DFT results

transition-state theory on r²SCAN+rVV10 gives the reaction PH3 → PH2* + H* (with the H going to the surface's O, opening one of the surface's Si-O bonds) on dried amorphous SiO2, with strained, exposed Si and 1.4 free OH per nm² (1.45 nm² cell, gas at 10 Pa) (remark: this method missed its lab check on sticking probabilities; one patch of a glass that a learned potential made; the product can fall back, so it assumes a further step that takes 1 s; the slab has a lower form) a log10 of the net rate per site in s⁻¹, ignoring competing reactions (150 °C) of -3.6, a log10 of the net rate per site in s⁻¹, ignoring competing reactions (250 °C) of -2.7, a log10 of the net rate per site in s⁻¹, ignoring competing reactions (350 °C) of -2.8 and a log10 of the net rate per site in s⁻¹, ignoring competing reactions (450 °C) of -3.9.